Simulation summary

Y2SrTe4 [P2/m], v_Y^0 defect (site 2 of 2), supercell of 28 atoms
functional: DFT-PBEsol
remark: doubtful
net spin moment of the cell: 1.042 μB
largest spin moment on one atom: 0.079 μB

Si8C7Ge [F-43m], v_C^0 defect (site 2 of 2), supercell of 64 atoms
functional: DFT (LDA)
remark: doubtful
net spin moment of the cell: 0.247 μB
largest spin moment on one atom: 0.013 μB

MnTiVSe4 [P1], Mg substituting for Ti, 1 in 4
functional: DFT (LDA)
net spin moment of the cell: 0.043 μB
largest spin moment on one atom: 4.246 μB

In2Al5P3As4 [R3m], Si substituting for P (next to 4 Al), 1 in 9
functional: r2SCAN+D3(BJ)-ATM
remark: doubtful
net spin moment of the cell: 1 μB

CaCs2Se2 [C2/c], P_Se defect, 1 out of 12
functional: DFT-r2SCAN
net spin moment of the cell: 1 μB

wurtzite ZnSe, C_Se defect, 1 out of 18
functional: DFT-r2SCAN
remark: doubtful: the moment doesn't fit the electron count, so bands are partly filled on this k-mesh
net spin moment of the cell: 1.185 μB
largest spin moment on one atom: 0.391 μB

Sn2Cd2As3Sb [C2], Sn_Sb^0 defect, supercell of 32 atoms
functional: DFT-r2SCAN
remark: doubtful
net spin moment of the cell: 0.222 μB
largest spin moment on one atom: 0.058 μB

NaInSe2 [R-3m], Hg substituting for In, 1 in 7
functional: LDA (VWN)
remark: doubtful: the moment doesn't fit the electron count, so bands are partly filled on this k-mesh
net spin moment of the cell: 0.599 μB
largest spin moment on one atom: 0.052 μB

NbVO4 [I-4m2], Sn_Nb defect, with 20% tin
functional: DFT-HSE06
net spin moment of the cell: 9 μB
largest spin moment on one atom: 1.856 μB

ilmenite NbLiO3, Hg_Li defect, 1 out of 8
functional: DFT-PBEsol
net spin moment of the cell: 0.971 μB
largest spin moment on one atom: 0.182 μB

KRb4I5 [Immm], v_I^0 defect (site 1 of 3), supercell of 30 atoms
functional: r2SCAN+rVV10
net spin moment of the cell: 1 μB
largest spin moment on one atom: 0.025 μB

MnSb2Te4 [P-1], Cu_Mn defect (site 2 of 2), 1 out of 4
functional: DFT-PBEsol
remark: not the ground state
net spin moment of the cell: 14 μB
largest spin moment on one atom: 4.080 μB